Simulation summary

Task: estimate the r²SCAN+rVV10 result for Cs2HfCl2F4 (C2/m).
Answer: E_f -3.3 eV atom⁻¹

Task: estimate the DFT-r2SCAN result for KSr2TcO5 (Immm).
Answer: E_f -2.4 eV atom⁻¹

Task: estimate the DFT-r2SCAN result for Ni5IrGe2 (Pbam).
Answer: E_f -0.2 eV atom⁻¹

Q: What does r²SCAN+rVV10 give for ZrSeCl (Pmmn)?
A: The E_f is -1.8 eV atom⁻¹.

Q: What does DFT-r2SCAN give for Fe2MnGa (I4/mmm)?
A: The E_f is -0.1 eV atom⁻¹.

Task: estimate the DFT-r2SCAN result for Cs2BO2(OH) (Pnma).
Answer: E_f -2.0 eV atom⁻¹

Task: estimate the DFT-r2SCAN result for GeB3 (Imma).
Answer: E_f 0.0 eV atom⁻¹

Q: What does r²SCAN+rVV10 give for PaHSBr (R3m)?
A: The E_f is -1.4 eV atom⁻¹.

Q: What does DFT-r2SCAN give for Tl2FePu3O12 (C2/m)?
A: The E_f is -2.1 eV atom⁻¹.

Task: estimate the DFT-r2SCAN result for NaLiCuH3 (P21/m).
Answer: E_f -0.2 eV atom⁻¹

Task: estimate the r²SCAN+rVV10 result for Tl3Sm2TbS6 (C2/m).
Answer: E_f -1.7 eV atom⁻¹

Task: estimate the DFT-r2SCAN result for Ba3Ir4In4 (I-43m).
Answer: E_f -0.4 eV atom⁻¹

Q: What does r²SCAN+rVV10 give for C4H14B5NO11 (P-1)?
A: The E_f is -1.3 eV atom⁻¹.

Q: What does r²SCAN+rVV10 give for CsLiSrBr4 (P21/m)?
A: The E_f is -2.1 eV atom⁻¹.

Q: What does DFT-r2SCAN give for ScMgCo (Cmcm)?
A: The E_f is -0.1 eV atom⁻¹.

Q: What does r²SCAN+U give for Ag2FeScO4 (P-3m1)?
A: The E_f is -1.9 eV atom⁻¹.

Task: estimate the DFT-r2SCAN result for Li2NdErSe4 (P2/m).
Answer: E_f -1.9 eV atom⁻¹

Task: estimate the DFT-r2SCAN result for Rh2Zn2Ga (P4/mbm).
Answer: E_f -0.5 eV atom⁻¹

Q: What does DFT-r2SCAN give for Ba3Be2O5 (P21/c)?
A: The E_f is -2.9 eV atom⁻¹.

Q: What does DFT-r2SCAN give for MgAg4Sb2 (R-3m)?
A: The E_f is 0.0 eV atom⁻¹.

Task: estimate the DFT-r2SCAN result for CoNi2 (Pm).
Answer: E_f 0.0 eV atom⁻¹

Task: estimate the DFT-r2SCAN result for ZrNbAg2Ge4 (P4mm).
Answer: E_f -0.3 eV atom⁻¹

Task: estimate the r²SCAN+U result for RbVF4 (C2/c).
Answer: E_f -3.2 eV atom⁻¹

Q: What does DFT-r2SCAN give for UOs3 (Pm-3m)?
A: The E_f is -0.2 eV atom⁻¹.